r2SCAN+D3(BJ) run on C10H6Te2 (#2), (001) biaxial strain, ε = -3.6% finished: total energy per atom referenced to zero strain = 3.092 meV atom⁻¹, direction-averaged in-plane stress σip (positive for tension) = -1.299 GPa
rigid-ion Morse (force field) run on ZrO2 (#137), [100]–[001] shear strain: +0.75% (remark: doubtful: this method may have relaxed the cell to another structure than the given one) finished: total energy per atom referenced to zero strain = 0.215 meV atom⁻¹, shearing stress = 0.839 GPa
MACE-MPA-0 (machine-learned potential) run on ilmenite-type CuVO3 (#148), +3% uniaxial deformation along [0001] finished: total energy per atom referenced to zero strain = 4.867 meV atom⁻¹, uniaxial stress (+ tensile, − compressive) = 4.758 GPa
PET-OMAD-S (machine-learned potential) run on NiAg8In5 (#38), -1.5% (001) biaxial strain, out-of-plane dimension fixed finished: total energy per atom referenced to zero strain = 5.506 meV atom⁻¹, direction-averaged in-plane stress σip (positive for tension) = -3.446 GPa
DFT-PBEsol run on W2SO5 (#99), [001]–[110] shear strain: +3.6% (remark: doubtful: it relaxed to a cell whose proportions differ from the given one's by over 8%) finished: total energy per atom referenced to zero strain = 0.572 meV atom⁻¹, shearing stress = 0.289 GPa
rVV10 run on C16H24Cl2N2O4 (#2), (001) biaxial strain, ε = +1% finished: total energy per atom referenced to zero strain = 0.125 meV atom⁻¹, direction-averaged in-plane stress σip (positive for tension) = 0.197 GPa
PET-OMAD-S (machine-learned potential) run on Hf2Nb3Te4 (#8), [001]–[010] shear strain: +1.2% finished: total energy per atom referenced to zero strain = 0.611 meV atom⁻¹, shearing stress = 0.723 GPa
MACE-MPA-0 (machine-learned potential) run on VTi5C6 (#12), (100) biaxial strain, ε = +0.75% finished: total energy per atom referenced to zero strain = 1.987 meV atom⁻¹, direction-averaged in-plane stress σip (positive for tension) = 4.230 GPa
WC run on rock salt NbC, [110]–[001] shear strain: +2.25% finished: total energy per atom referenced to zero strain = 2.958 meV atom⁻¹, shearing stress = 3.932 GPa
DFT-PBEsol run on TaAs2 (#12), [010]–[001] shear strain: +0.75% finished: total energy per atom referenced to zero strain = 0.332 meV atom⁻¹, shearing stress = 0.810 GPa
PET-OMat-S (machine-learned potential) run on Zn2In2As2SeS (#6), [100]–[010] shear strain: +1.12% finished: total energy per atom referenced to zero strain = 0.178 meV atom⁻¹, shearing stress = 0.183 GPa
MACE-MPA-0 (machine-learned potential) run on Fe2PdMn6 (#12), (001) biaxial strain, ε = -0.8% (remark: not the ground state) finished: total energy per atom referenced to zero strain = 1.064 meV atom⁻¹, direction-averaged in-plane stress σip (positive for tension) = -1.766 GPa
DFT (LDA) run on gray As (#166), -1% uniaxial deformation along [1-100] finished: total energy per atom referenced to zero strain = 0.586 meV atom⁻¹, uniaxial stress (+ tensile, − compressive) = -1.035 GPa
PET-OMat-S (machine-learned potential) run on Ag2CoSiTe4 (I-42m), +2.4% biaxial strain in the (001) plane finished: total energy per atom referenced to zero strain = 4.540 meV atom⁻¹, direction-averaged in-plane stress σip (positive for tension) = 1.075 GPa
DFT-r2SCAN run on La4AgS7 (#12), (010) biaxial strain, ε = +2.4% finished: total energy per atom referenced to zero strain = 8.143 meV atom⁻¹, direction-averaged in-plane stress σip (positive for tension) = 2.125 GPa
PET-OMAD-S (machine-learned potential) run on chalcopyrite CuGaSe2 (I-42d), +1.2% shear strain between [110] and [001] finished: total energy per atom referenced to zero strain = 0.404 meV atom⁻¹, shearing stress = 0.480 GPa
MACE-MPA-0 (machine-learned potential) run on trirutile Ta2VO6, +2% (100) biaxial strain, out-of-plane dimension fixed (remark: not the ground state) finished: total energy per atom referenced to zero strain = 11.96 meV atom⁻¹, direction-averaged in-plane stress σip (positive for tension) = 7.676 GPa
PET-OMat-S (machine-learned potential) run on La4Al2O (#139), [110]–[001] shear strain: +2.4% finished: total energy per atom referenced to zero strain = 0.595 meV atom⁻¹, shearing stress = 0.236 GPa
DFT-r2SCAN run on MnCo5Tl6 (Cmmm), +2% biaxial strain in the (001) plane, other dimensions held (remark: doubtful) finished: total energy per atom referenced to zero strain = 6.712 meV atom⁻¹, direction-averaged in-plane stress σip (positive for tension) = 2.543 GPa
DFT-r2SCAN run on Mg6SeS2Te3 (#157), (0001) biaxial strain, ε = -0.5% finished: total energy per atom referenced to zero strain = 0.362 meV atom⁻¹, direction-averaged in-plane stress σip (positive for tension) = -0.396 GPa
PET-OMAD-S+D3(BJ) (machine-learned potential) run on In3PAs2 (#44), (001) biaxial strain, ε = -0.8% finished: total energy per atom referenced to zero strain = 0.788 meV atom⁻¹, direction-averaged in-plane stress σip (positive for tension) = -0.604 GPa
DFT-r2SCAN run on In7P5As2 (I-4m2), +4.5% biaxial strain in the (100) plane, other dimensions held finished: total energy per atom referenced to zero strain = 46.73 meV atom⁻¹, direction-averaged in-plane stress σip (positive for tension) = 5.705 GPa
DFT (LDA) run on wurtzite CdO, ε = +2% along [11-20], all other strain components zero finished: total energy per atom referenced to zero strain = 2.835 meV atom⁻¹, uniaxial stress (+ tensile, − compressive) = 3.013 GPa
DFT-PBEsol run on chalcopyrite CdSnP2 (I-42d), +3% biaxial strain in the (001) plane finished: total energy per atom referenced to zero strain = 9.378 meV atom⁻¹, direction-averaged in-plane stress σip (positive for tension) = 2.227 GPa
DFT-r2SCAN run on Sc6RuTe2 (#189), -1.5% uniaxial deformation along [1-100] finished: total energy per atom referenced to zero strain = -1.898 meV atom⁻¹, uniaxial stress (+ tensile, − compressive) = -0.254 GPa
PET-OMAD-S+D3(BJ) (machine-learned potential) run on rock salt RbF, -1% uniaxial deformation along [001] finished: total energy per atom referenced to zero strain = 0.460 meV atom⁻¹, uniaxial stress (+ tensile, − compressive) = -0.720 GPa
PET-OMat-S (machine-learned potential) run on AgCu2O4 (#74), -1.5% (010) biaxial strain, out-of-plane dimension fixed finished: total energy per atom referenced to zero strain = 3.258 meV atom⁻¹, direction-averaged in-plane stress σip (positive for tension) = -2.669 GPa
DFT (LDA) run on Sn2Te3 (R-3m), +2.4% biaxial strain in the (0001) plane (remark: doubtful) finished: total energy per atom referenced to zero strain = 3.741 meV atom⁻¹
DFT-PBEsol run on Cs3MoO3H3 (#146), +2% uniaxial deformation along [1-100] (remark: doubtful: the cell's symmetry or starting geometry may have kept it from a lower structure) finished: total energy per atom referenced to zero strain = 1.637 meV atom⁻¹, uniaxial stress (+ tensile, − compressive) = 0.483 GPa
SevenNet-0 (machine-learned potential) run on Sc4PdPt2Ga (R-3m), -1.5% uniaxial strain along [0001] finished: total energy per atom referenced to zero strain = 0.593 meV atom⁻¹, uniaxial stress (+ tensile, − compressive) = -0.646 GPa
PET-OMat-S+D3(BJ) (machine-learned potential) run on YAuOS (#67), (001) biaxial strain, ε = +2% finished: total energy per atom referenced to zero strain = 7.005 meV atom⁻¹, direction-averaged in-plane stress σip (positive for tension) = 3.060 GPa
MACE-MPA-0 (machine-learned potential) run on SiGe4 (#166), +2% (11-20) biaxial strain, out-of-plane dimension fixed finished: total energy per atom referenced to zero strain = 9.937 meV atom⁻¹, direction-averaged in-plane stress σip (positive for tension) = 3.329 GPa